compound & symmetry & functional & remark & result \\
\hline
monoclinic Pd$_7$Se$_2$ & P2$_1$/c & r2SCAN & metallic, and in good metals electrons carry most of the heat & electronic thermal conductivity by Wiedemann Franz at 300 K (PBEsol) 8.8 W/(m K); bulk over shear modulus 4.43; longitudinal sound speed 4.23 km/s; transverse sound speed 1.76 km/s; mean sound speed 1.99 km/s; Debye temperature 236 K; minimum lattice thermal conductivity 0.68 W/(m K) \\
Pt2Ga2Al & P-3m1 & r2SCAN & metallic, and in good metals electrons carry most of the heat & electronic thermal conductivity by Wiedemann Franz at 300 K 82 W/(m K); bulk over shear modulus 2.70; longitudinal sound speed 4.60 km/s; transverse sound speed 2.29 km/s; mean sound speed 2.57 km/s; Debye temperature 303 K; minimum lattice thermal conductivity 0.80 W/(m K) \\
Ru3GaGe2 & P4/mmm & r2SCAN & metallic, and in good metals electrons carry most of the heat & electronic thermal conductivity by Wiedemann Franz at 300 K 100 W/(m K); bulk over shear modulus 2.90; longitudinal sound speed 5.65 km/s; transverse sound speed 2.74 km/s; mean sound speed 3.08 km/s; Debye temperature 385 K; minimum lattice thermal conductivity 1.1 W/(m K) \\
cubic V$_3$PdN & Pm$\bar{3}$m & r2SCAN & metallic, and in good metals electrons carry most of the heat & electronic thermal conductivity by Wiedemann Franz at 300 K (PBEsol) 24 W/(m K); bulk over shear modulus 1.63; longitudinal sound speed 7.15 km/s; transverse sound speed 4.15 km/s; mean sound speed 4.61 km/s; Debye temperature 594 K; minimum lattice thermal conductivity 1.6 W/(m K) \\
tetragonal MoPd$_2$Au & P4/mmm & r2SCAN & metallic, and in good metals electrons carry most of the heat & electronic thermal conductivity by Wiedemann Franz at 300 K (PBEsol + spin-orbit coupling) 76 W/(m K); bulk over shear modulus 2.81; longitudinal sound speed 4.64 km/s; transverse sound speed 2.28 km/s; mean sound speed 2.56 km/s; Debye temperature 305 K; minimum lattice thermal conductivity 0.82 W/(m K) \\
LaMnSi & P4/nmm & r2SCAN & metallic, and in good metals electrons carry most of the heat & electronic thermal conductivity by Wiedemann Franz at 300 K (PBEsol) 3.3 W/(m K); bulk over shear modulus 1.50; longitudinal sound speed 4.56 km/s; transverse sound speed 2.71 km/s; mean sound speed 3.00 km/s; Debye temperature 318 K; minimum lattice thermal conductivity 0.70 W/(m K) \\
orthorhombic Sc$_4$NS$_3$ & Cmmm & r2SCAN & metallic, and in good metals electrons carry most of the heat & electronic thermal conductivity by Wiedemann Franz at 300 K 20 W/(m K); bulk over shear modulus 1.45; longitudinal sound speed 7.83 km/s; transverse sound speed 4.70 km/s; mean sound speed 5.20 km/s; Debye temperature 612 K; minimum lattice thermal conductivity 1.5 W/(m K) \\
tetragonal MgTi$_2$Mo & P4/mmm & r2SCAN & metallic, and in good metals electrons carry most of the heat & electronic thermal conductivity by Wiedemann Franz at 300 K (PBEsol) 14 W/(m K); bulk over shear modulus 2.61; longitudinal sound speed 5.41 km/s; transverse sound speed 2.72 km/s; mean sound speed 3.05 km/s; Debye temperature 349 K; minimum lattice thermal conductivity 0.89 W/(m K) \\
Y6RhS5 & C2/m & r2SCAN & metallic, and in good metals electrons carry most of the heat & electronic thermal conductivity by Wiedemann Franz at 300 K 7.2 W/(m K); bulk over shear modulus 1.72; longitudinal sound speed 5.46 km/s; transverse sound speed 3.12 km/s; mean sound speed 3.47 km/s; Debye temperature 370 K; minimum lattice thermal conductivity 0.84 W/(m K) \\
titanium tin carbide MAX phase & - & r2SCAN & metallic, and in good metals electrons carry most of the heat & electronic thermal conductivity by Wiedemann Franz at 300 K 52 W/(m K); bulk over shear modulus 1.46; longitudinal sound speed 6.65 km/s; transverse sound speed 3.98 km/s; mean sound speed 4.41 km/s; Debye temperature 533 K; minimum lattice thermal conductivity 1.3 W/(m K) \\
tetragonal Cu$_2$AgZn$_3$ & P4/mmm & r2SCAN & metallic, and in good metals electrons carry most of the heat & electronic thermal conductivity by Wiedemann Franz at 300 K 150 W/(m K); bulk over shear modulus 3.55; longitudinal sound speed 4.38 km/s; transverse sound speed 1.98 km/s; mean sound speed 2.24 km/s; Debye temperature 280 K; minimum lattice thermal conductivity 0.82 W/(m K) \\
Mn3Ga2Al2 & C2/m & r2SCAN & metallic, and in good metals electrons carry most of the heat & electronic thermal conductivity by Wiedemann Franz at 300 K (PBEsol) 13 W/(m K); bulk over shear modulus 1.39; longitudinal sound speed 5.68 km/s; transverse sound speed 3.44 km/s; mean sound speed 3.80 km/s; Debye temperature 468 K; minimum lattice thermal conductivity 1.2 W/(m K) \\